Computed values

crystal, space group, case, functional, specific surface energy [J/m²]
α-strontium cyanamide, Pnma, "(100) surface, terminated by N over C", DFT (r2SCAN), 0.44